Computed values

Fm-3m Au(110) on Pbcn CaB2O4(001)
functional: r²SCAN+rVV10
remark: this method failed a lab check: work of separation
work of separation: 0.539 J m⁻²

P-6m2 ZrTe(10-10) on Fm-3m ScSe(100)
functional: r²SCAN+rVV10
work of separation: 0.988 J m⁻²
shortest nearest-neighbor distance across the interface: 3.03 Å
ΔΦ (ZrTe relative to ScSe): 1.63 eV

Pnma ZrPtGe(101) on I4/mcm Ba3SiO5(112)
functional: r²SCAN+rVV10
remark: this method failed a lab check: work of separation
work of separation: 1.15 J m⁻²

Au(111) bonded to rock salt-structured VN(001)
functional: r²SCAN+rVV10
work of separation: 1.48 J m⁻²
interfacial work of adhesion (bounded above by 2γ of the metal): 1.48 J m⁻²
equilibrium contact angle: 78.1 deg
metal–substrate distance: 2.49 Å

P-6m2 WC(10-10) on Ccce AuSn4(010)
functional: r²SCAN+rVV10
work of separation: 1.95 J m⁻²
shortest nearest-neighbor distance across the interface: 2.24 Å
ΔΦ (WC relative to AuSn4): 1.03 eV

Fe2B(001)/Cu(100) stack
functional: r²SCAN+rVV10
work of separation: 4.24 J m⁻²
shortest nearest-neighbor distance across the interface: 2.21 Å
ΔΦ (Fe2B relative to Cu): 0.883 eV

elemental iron (Im-3m, No. 229), non-spin-polarized
functional: DFT-r2SCAN
E_f: 1.1 eV per atom

CuPd(110) bonded to N-ended δ-MoN-structured MoN(11−20)
functional: r²SCAN+rVV10
work of separation: 2.06 J m⁻²
interfacial work of adhesion (bounded above by 2γ of the metal): 2.06 J m⁻²
equilibrium contact angle: 86.9 deg
metal–substrate distance: 0.998 Å

Ca on AlAs(110)
functional: DFT-r2SCAN
energy per unit interface area: -2.01 J m⁻²

PtTe2(0001)/VN(100) stack
functional: r²SCAN+rVV10
work of separation: 0.675 J m⁻²
shortest nearest-neighbor distance across the interface: 2.93 Å
ΔΦ (PtTe2 relative to VN): 0.749 eV

Cs2PtC2(10-10)/B4C(010) interface
functional: r²SCAN+rVV10 with HSE06 band edges
valence-band offset (Cs2PtC2 minus B4C): 1.55 eV
conduction-band offset (Cs2PtC2 minus B4C): -0.717 eV

MgZnS2 (Pna21)
functional: DFT-r2SCAN
E_f: -1.3 eV per atom

Fm-3m NaCl(100) on F-43m GaSb(100)
functional: r²SCAN+rVV10
work of separation: 0.218 J m⁻²
shortest nearest-neighbor distance across the interface: 2.65 Å
interfacial dipole: -0.562 eV

LaGaO3(100)/BaSiN2(010) stack
functional: r²SCAN+rVV10
work of separation: 0.659 J m⁻²
shortest nearest-neighbor distance across the interface: 2.69 Å
interfacial dipole: 1.38 eV

CoZr on ZrO2
functional: DFT-r2SCAN
remark: a learned potential made the glass
metal work function after separation from the dielectric: 3.49 eV
rigid work of separation: 3.65 J m⁻²

Rb2S(111)/La2Pd2O5(110) interface
functional: r²SCAN+rVV10 with HSE06 band edges
valence-band offset (Rb2S minus La2Pd2O5): -0.170 eV
conduction-band offset (Rb2S minus La2Pd2O5): -0.0705 eV

Cu(001) on HfO2(210) (polar orthorhombic hafnia structure)
functional: r²SCAN+rVV10
remark: this method failed a lab check: a work of adhesion's change between two substrates
work of separation: 1.23 J m⁻²
interfacial work of adhesion (bounded above by 2γ of the metal): 1.23 J m⁻²
equilibrium contact angle: 113 deg

MnPt(101)/LaGaO3(110) stack
functional: r²SCAN+rVV10
remark: this method failed a lab check: work of separation
work of separation: 1.42 J m⁻²

GeSe(100)/BaTi2O5(10-1) interface
functional: r²SCAN+rVV10 with HSE06 band edges
valence-band offset (GeSe minus BaTi2O5): 2.27 eV
conduction-band offset (GeSe minus BaTi2O5): 0.0266 eV

FeNi3(100)/WSi2(001) stack
functional: r²SCAN+rVV10
work of separation: 4.64 J m⁻²
shortest nearest-neighbor distance across the interface: 2.14 Å
ΔΦ (FeNi3 relative to WSi2): 0.118 eV

CaHBr(001)/SmSF(001) stack
functional: r²SCAN+rVV10
work of separation: 0.624 J m⁻²
shortest nearest-neighbor distance across the interface: 3.09 Å
interfacial dipole: -0.338 eV

Co2FeAl(110)/NiSi(001) stack
functional: r²SCAN+rVV10
work of separation: 3.40 J m⁻²
shortest nearest-neighbor distance across the interface: 2.21 Å
ΔΦ (Co2FeAl relative to NiSi): 0.251 eV

CdSiAs2(101)/Rh2S3(100) stack
functional: r²SCAN+rVV10
work of separation: 0.680 J m⁻²
shortest nearest-neighbor distance across the interface: 2.44 Å
interfacial dipole: -0.310 eV

Ge4As2Te7(0001)/Bi2Se3(0001) interface
functional: r²SCAN+rVV10 with HSE06 band edges
valence-band offset (Ge4As2Te7 minus Bi2Se3): 1.16 eV